the reaction (CH3)2NNH2* → N(CH3)2* + NH2* on Rh(111) precovered with 1.9 (EtCp) per nm², 1.57 nm² cell / harmonic transition-state theory on r2SCAN+rVV10//rev-vdW-DF2 (remark: the same calculation in rev-vdW-DF2 missed its lab check on clean surfaces' barriers; any barrier to entering the layer is left out; the slab's lower magnetic state isn't used; may be too fast, as any rise to the separated fragments isn't counted) / base-10 logarithm of the reaction probability per incident gas molecule at 300 °C, if not blocked by the layer: 0.0
elementary step HI_ad → H_ad + I_ad on the Mo(110) surface in the presence of 2.9 coadsorbed (CH$_{3}$)$_{3}$CN per nm², surface cell area 1.75 nm² / harmonic transition-state theory on rev-vdW-DF2 (remark: this method missed its lab check on clean surfaces' barriers; any barrier to entering the layer is left out; the saddle is mainly another motion than the bond's breaking) / base-10 logarithm of the reaction probability per incident gas molecule at 300 °C, if not blocked by the layer: 0.0